Compound & Space group & System & Method & Remark & Result \\
\hline
chromium gallium carbide MAX phase & - & copper substitutional on chromium (CuCr), 1 out of 16 & MACE-MPA-0 (machine-learned potential) & - & substitution energy E$_{sub}$ 1.66 eV \\
FeZrBr6 & C2/m & - & DD-r2SCANH & doubtful & theoretical largest E$_g$ near the Fermi energy 3.705 eV \\